DFT results

Within r2SCAN, MgLi2GeS4 in I-42m (on the lattice of MgLi2SnS4) is found to have an elastic constant C33 of 43.05 GPa, an elastic constant C44 of 23.60 GPa, a Poisson's ratio (Hill average) of 0.253, a longitudinal speed of sound in a polycrystal of 5.166 km/s, a transverse speed of sound in a polycrystal of 2.969 km/s and an elastic Debye temperature of 349.6 K.
Within HSE06, anticotunnite Mg2Ge (+1.6% biaxial strain parallel to (001), zero out-of-plane strain) is found to have a calculated band gap of 0.0 eV. Experiment gives unstrained Mg2Ge (antifluorite, Fm-3m) a band gap of 0.54 eV (298 K, indirect).
Within PBEsol, Mo4NiGaS8 in No. 216 (with the lattice vectors of Cr4NiGaS8) is found to have a bulk modulus of 161 GPa.
Within PBEsol, Rb3NbO4 in No. 121 is found to have a volume of 24 Å³/atom.